First-principles data

formula; space group; method; result
RaAm(PO4)2; C2/c; DFT (r2SCAN); "electrons per atom (filled shells, Am 6d) 1.3; band centre from the valence band top (filled shells, Am 6d) -4.05 eV; electrons per atom (filled shells, Am 5f) 5.8; band centre from the valence band top (filled shells, Am 5f) -1.26 eV; electrons per atom (filled shells, P 3p) 1.0; band centre from the valence band top (filled shells, P 3p) -5.14 eV"
In3AuLa3Ge2; P-62m, #189; DFT (r2SCAN); "electrons per atom (filled shells, In 5s) 1.2; band centre from the Fermi level (filled shells, In 5s) -5.77 eV; electrons per atom (filled shells, In 5p) 2.0; band centre from the Fermi level (filled shells, In 5p) -3.06 eV; electrons per atom (filled shells, Ge 4s) 1.4; band centre from the Fermi level (filled shells, Ge 4s) -8.46 eV"
GaAg12Mg7; R3m, #160; DFT (r2SCAN); "electrons per atom (filled shells, Ag 4d) 9.9; band centre from the Fermi level (filled shells, Ag 4d) -5.26 eV; electrons per atom (filled shells, Ga 4s) 1.5; band centre from the Fermi level (filled shells, Ga 4s) -6.53 eV; electrons per atom (filled shells, Ga 4p) 3.2; band centre from the Fermi level (filled shells, Ga 4p) -3.06 eV"
ZnZr6O; P-1, #2; DFT (r2SCAN); "electrons per atom (filled shells, Zr 4d) 3.1; band centre from the Fermi level (filled shells, Zr 4d) -1.53 eV; electrons per atom (filled shells, Zn 3d) 9.9; band centre from the Fermi level (filled shells, Zn 3d) -7.31 eV; electrons per atom (filled shells, O 2p) 4.8; band centre from the Fermi level (filled shells, O 2p) -6.97 eV"